First-principles data

α-cristobalite SiO$_{2}$ (101) with silanol number α$_{OH}$ = 4.9 nm⁻² (single silanols), C atom (in C10H29N4Ta; bonded to 3 H and C; one of 3 alike) of reacted Ta(NtBu)(NMe2)3 (turned into C10H29N4Ta (with H2 from the slab, on O)), surface coverage 0.61 nm⁻² by PBEsol ΔSCF on r²SCAN+rVV10 geometries (remark: not checked against measurements; other products may be lower) -> core-level C 1s binding-energy shift (relative to C bonded to 3 H and C in gaseous Ta(NtBu)(NMe2)3) 0.60 eV